{"compound": "GaAs", "space_group": "F-43m", "system": "As on Ga's site at the As core of the Lomer edge dislocation, Burgers vector 1/2⟨110⟩, line along ⟨110⟩, glide plane (001), core structure: 5/7 ring, one defect per 16.0 Å of line", "method": "r2SCAN", "remark": "this method missed its lab check in Si; the crystal between the cell's cores is strongly sheared", "binding energy to the dislocation (positive = attractive) at a Fermi level 0.24 eV above the VBM [eV]": 0.69, "binding energy to the dislocation (positive = attractive) at a Fermi level 0.37 eV above the VBM [eV]": 0.82}
{"compound": "hexagonal silicon carbide (SiC)", "space_group": "P63mc", "system": "sulfur on the carbon sublattice at a threading edge dislocation with b = 1/3⟨11-20⟩, 4H polytype, b = 1/3⟨11-20⟩, line direction [0001], slip plane (1-100), lowest-energy core found, defect spacing 10.1 Å along the line", "method": "dielectric-dependent r2SCAN hybrid on r2SCAN geometries", "remark": "the same calculation in r2SCAN missed its lab check in Si; may not be converged with the cell's size; a better reconstructed core would probably bind less", "defect–dislocation interaction energy at E_F = E_g/2 above the VBM, attraction counted as positive, charge 0 at the core and +2 in bulk [eV]": 4.38}
{"compound": "cubic silicon (Si)", "space_group": "Fd-3m", "system": "interstitial As at the perfect screw dislocation, Burgers vector 1/2⟨110⟩, line along ⟨110⟩, core structure: glide set, reconstructed with a double period, one defect per 15.4 Å of line", "method": "HSE06 on r2SCAN geometries", "remark": "the same calculation in r2SCAN missed its lab check", "binding energy to the dislocation (positive = attractive) at a Fermi level 0.22 eV above the VBM [eV]": 2.62, "binding energy to the dislocation (positive = attractive) at a Fermi level 0.95 eV above the VBM [eV]": 3.60}
{"compound": "cubic aluminum arsenide (AlAs)", "space_group": "F-43m", "system": "Cu_Al substitutional defect at a 90° Shockley partial with As core, Burgers vector 1/6⟨112⟩, line along ⟨110⟩, glide plane (111), core structure: glide set, with the double-period reconstruction, one defect per 16.1 Å of line", "method": "r2SCAN", "remark": "this method missed its lab check in Si; includes the potential of a charged line, which depends on the cell", "defect–dislocation interaction energy at E_F = E_g/2 above the VBM, attraction counted as positive, charge -2 at the core and -1 in bulk [eV]": 1.36, "defect–dislocation interaction energy at defect charge q = -2, with attraction counted as positive [eV]": 1.40}
{"compound": "C", "space_group": "Fd-3m", "system": "Ge on C's site at the Frank partial of interstitial type, Burgers vector 1/3⟨111⟩, line along ⟨110⟩, fault plane (111), core structure: 5/7 ring, with every atom fourfold, one defect per 10.1 Å of line", "method": "r2SCAN", "remark": "this method missed its lab check in Si", "binding energy to the dislocation (positive = attractive) at a Fermi level 0.14 eV above the VBM [eV]": 3.98, "binding energy to the dislocation (positive = attractive) at a Fermi level 3.3 eV above the VBM [eV]": 4.16}
{"compound": "GaN", "space_group": "P63mc", "system": "Ga vacancy at the perfect basal screw dislocation, Burgers vector 1/3⟨11-20⟩, line along ⟨11-20⟩, core structure: shuffle set, in the middle of a six-membered ring, one defect per 12.7 Å of line", "method": "dielectric-dependent r2SCAN hybrid on r2SCAN geometries", "remark": "the same calculation in r2SCAN missed its lab check in Si; the core shifts or is rebuilt, so it depends on the defects' spacing", "defect–dislocation interaction energy at E_F = E_g/2 above the VBM, attraction counted as positive, charge 0 at the core and -1 in bulk [eV]": 3.49}
{"compound": "cubic gallium antimonide (GaSb)", "space_group": "F-43m", "system": "Fe substituting for Ga at the Ga core of a 30° Shockley partial, Burgers vector 1/6⟨112⟩, line along ⟨110⟩, glide plane (111), core structure: glide set, with its core atoms paired along the line, one defect per 17.3 Å of line", "method": "HSE06 on r2SCAN geometries", "remark": "the same calculation in r2SCAN missed its lab check in Si; one charge is missing in this method; includes the potential of a charged line, which depends on the cell; an electronic state is unsure", "binding energy to the dislocation (positive = attractive) at a Fermi level 0.1 eV above the VBM [eV]": 0.22, "binding energy to the dislocation (positive = attractive) at a Fermi level 0.69 eV above the VBM [eV]": 0.15}
{"compound": "cubic gallium(III) phosphide (GaP)", "space_group": "F-43m", "system": "substitutional As on the Ga site at a perfect screw dislocation, Burgers vector 1/2⟨110⟩, line along ⟨110⟩, core structure: glide set, reconstructed with a double period, one defect per 15.4 Å of line", "method": "r2SCAN", "remark": "this method missed its lab check in Si", "defect–dislocation interaction energy at E_F = E_g/2 above the VBM, attraction counted as positive, charge 0 at the core and +1 in bulk [eV]": 1.53, "defect–dislocation interaction energy at defect charge q = +2, with attraction counted as positive [eV]": 1.50, "defect–dislocation interaction energy at defect charge q = +1, with attraction counted as positive [eV]": 1.28, "defect–dislocation interaction energy at defect charge q = 0, with attraction counted as positive [eV]": 1.47, "defect–dislocation interaction energy at defect charge q = -1, with attraction counted as positive [eV]": 2.21}
{"compound": "Zr", "space_group": "P63/mmc", "system": "interstitial C at the prismatic ⟨a⟩ edge dislocation, Burgers vector 1/3⟨11-20⟩, line along [0001], glide plane (1-100), one defect per 10.2 Å of line", "method": "RPBE on PBEsol geometries", "remark": "the same calculation in r2SCAN missed its lab check in other metals", "binding energy to the dislocation (positive = attractive) [eV]": 0.17}
{"compound": "cubic indium(III) phosphide (InP)", "space_group": "F-43m", "system": "S_P substitutional defect in the P core of a pure-edge Lomer dislocation, Burgers vector 1/2⟨110⟩, line along ⟨110⟩, glide plane (001), core structure: 5/7 ring, one defect per 16.7 Å of line", "method": "HSE06 on r2SCAN geometries", "remark": "the same calculation in r2SCAN missed its lab check in Si; includes the potential of a charged line, which depends on the cell; the crystal between the cell's cores is strongly sheared", "binding energy to the dislocation (positive = attractive) at a Fermi level 0.44 eV above the VBM [eV]": 0.19, "binding energy to the dislocation (positive = attractive) at a Fermi level 0.91 eV above the VBM [eV]": 0.19}
{"compound": "cubic boron arsenide (BAs)", "space_group": "F-43m", "system": "Ge_B substitutional defect at a 90° Shockley partial with As core, Burgers vector 1/6⟨112⟩, line along ⟨110⟩, glide plane (111), core structure: glide set, with the double-period reconstruction, one defect per 13.5 Å of line", "method": "HSE06 on r2SCAN geometries", "remark": "the same calculation in r2SCAN missed its lab check in Si; the core shifts or is rebuilt, so it depends on the defects' spacing; includes the potential of a charged line, which depends on the cell", "binding energy to the dislocation (positive = attractive) at a Fermi level 0.13 eV above the VBM [eV]": 0.69, "binding energy to the dislocation (positive = attractive) at a Fermi level 0.89 eV above the VBM [eV]": 1.55}
{"compound": "cubic gold (Au)", "space_group": "Fm-3m", "system": "substitutional Al on the Au site at the 1/2⟨110⟩ 60° dislocation, Burgers vector b = 1/2⟨110⟩, ξ = ⟨110⟩, glide on (111), linear defect density of 1 per 8.7 Å", "method": "r2SCAN on PBEsol geometries", "remark": "this method missed its lab check in other metals", "binding energy to the dislocation (positive = attractive) [eV]": 0.15}
{"compound": "cubic germanium (Ge)", "space_group": "Fd-3m", "system": "Na interstitial at the Lomer dislocation, Burgers vector 1/2⟨110⟩, line along ⟨110⟩, glide plane (001), core structure: 5/7 ring, one defect per 16.1 Å of line", "method": "dielectric-dependent r2SCAN hybrid on r2SCAN geometries", "remark": "the same calculation in r2SCAN missed its lab check in Si; an electronic state is unsure; the crystal between the cell's cores is strongly sheared", "defect–dislocation interaction energy at defect charge q = +1, with attraction counted as positive [eV]": 1.31}
{"compound": "cubic aluminum (Al)", "space_group": "Fm-3m", "system": "substitutional Ti on the Al site at the 1/2⟨110⟩ 60° dislocation, Burgers vector b = 1/2⟨110⟩, ξ = ⟨110⟩, glide on (111), linear defect density of 1 per 8.5 Å", "method": "PBEsol", "remark": "the same calculation in r2SCAN missed its lab check; only the best place tried, as it's hardly bound or is repelled", "binding energy to the dislocation (positive = attractive) [eV]": 0.00}
{"compound": "cubic aluminum antimonide (AlSb)", "space_group": "F-43m", "system": "Sb on Al's site at the Sb core of the 30° Shockley partial, Burgers vector 1/6⟨112⟩, line along ⟨110⟩, glide plane (111), core structure: glide set, with its core atoms paired along the line, one defect per 17.5 Å of line", "method": "r2SCAN", "remark": "this method missed its lab check in Si; includes the potential of a charged line, which depends on the cell", "defect–dislocation interaction energy at E_F = E_g/2 above the VBM, attraction counted as positive, charge -2 at the core and +1 in bulk [eV]": 1.03, "defect–dislocation interaction energy at defect charge q = +2, with attraction counted as positive [eV]": -0.10, "defect–dislocation interaction energy at defect charge q = +1, with attraction counted as positive [eV]": 0.21, "defect–dislocation interaction energy at defect charge q = -1, with attraction counted as positive [eV]": 1.57, "defect–dislocation interaction energy at defect charge q = -2, with attraction counted as positive [eV]": 2.55}